DFT results

- amorphous Si₃N₄ with 4.3 NH₂ and 4.3 NH per 100 Å² of surface, reaction N-H* + MoO2Cl2 → N-MoO2Cl* + HCl at a full inhibitor layer of acetylacetone (enol) (bound by Hacac + NH2* → C5H7O2* + NH3; 3.4 per nm²), supercell area 1.16 nm², p_gas = 10 Pa: transition-state theory on rev-vdW-DF2//r2SCAN+rVV10 (remark: not checked against measurements; from a constrained structure, not a true saddle; its edge-sharing tetrahedra may be unusually reactive; one patch of a glass that a learned potential made; the slab has a lower form; with estimated vibrations) log10 of the rate constant of the reaction from the adsorbed state in s⁻¹ (400 °C) -15.9
- SiOCH model surface of methylated a-SiO₂ (2.8 Si-CH₃/nm², 1.4 OH/nm²), reaction O-[C4H12NSi]* + Ru(EtCp)(dmpd) → O-Ru(EtCp)* + [C4H12NSi]dmpd (Ru(EtCp)(dmpd) = (2,4-dimethylpentadienyl)(ethylcyclopentadienyl)ruthenium) at a full inhibitor layer of bis(dimethylamino)dimethylsilane (bound by SiMe2(NMe2)2 + H* → SiC4H12N* + C2H7N; 0.7 per nm²), supercell area 1.45 nm², p_gas = 10 Pa: transition-state theory on ωB97M-V//r2SCAN+rVV10 (remark: not checked against measurements; a higher saddle may lie on the way; one patch of a glass that a learned potential made; the slab may have a lower form; with estimated vibrations) log10 of the rate constant of the reaction from the adsorbed state in s⁻¹ (250 °C) -19.1
- bare W(110) slab, reaction [S]* + AlCl3 → Cl* + [S]AlCl2* at a full inhibitor layer of butanethiol (bound by BuSH → C4H9* + S* + ½ H2; 2.7 per nm²), supercell area 1.48 nm², p_gas = 10 Pa: transition-state theory on rev-vdW-DF2//r2SCAN+rVV10 (remark: not checked against measurements; an unconfirmed saddle; with estimated vibrations) log10 of the rate constant of the reaction from the adsorbed state in s⁻¹ (250 °C) -1.5
- a-HfO₂ (6.7 OH/nm²), reaction Hf(NMe2)4 → HfC8H24N4(H)* (in which the surface's O-H bond parts, with what it took from the surface in brackets; Hf(NMe2)4 = tetrakis(dimethylamido)hafnium) at a full inhibitor layer of bis(dimethylamino)dimethylsilane (bound by SiMe2(NMe2)2 + H* → SiC4H12N* + C2H7N; 1.7 per nm²), supercell area 1.19 nm², p_gas = 10 Pa: transition-state theory on optB88-vdW//r2SCAN+rVV10 (remark: not checked against measurements; one patch of a glass that a learned potential made; with estimated vibrations) log10 of the rate constant of the reaction from the adsorbed state in s⁻¹ (250 °C) 3.8
- amorphous Al2O3 with 7.2 OH per nm², reaction O-H* + Mo(NtBu)2(NMe2)2 → O-Mo(NtBu)2(NMe2)* + HNMe2 (Mo(NtBu)2(NMe2)2 = bis(tert-butylimido)bis(dimethylamido)molybdenum) at a full inhibitor layer of ethanol (bound by EtOH + OH* → C2H5O* + H2O; 5.4 per nm²), 1.11 nm² cell, gas at 10 Pa: transition-state theory on rev-vdW-DF2//r2SCAN+rVV10 (remark: not checked against measurements; a surface atom is drawn up, over an unknown barrier; an unconfirmed saddle; crowded by its periodic images; one patch of a glass that a learned potential made; the slab has a lower form; with estimated vibrations) log10 of the rate constant of the reaction from the adsorbed state in s⁻¹ (250 °C) -16.4
- bare Ru(0001), reaction [C4H9S]* + TiCl4 → Cl* + [C4H9S]TiCl3 at a full inhibitor layer of butanethiol (bound by BuSH → C4H9S* + ½ H2; 5.7 per nm²), less one molecule per cell,, 1.57 nm² cell, gas at 10 Pa: transition-state theory on optB88-vdW//r2SCAN+rVV10 (remark: not checked against measurements; each molecule is taken to wait as the bound ion; from a constrained structure, not a true saddle; the adsorbed precursor is ionized, so this holds only at about one per cell; the products lie above the transition state; the top may be a constrained point on the way into the layer; with estimated vibrations) log10 of the rate constant of the reaction from the adsorbed state in s⁻¹ (250 °C) 4.8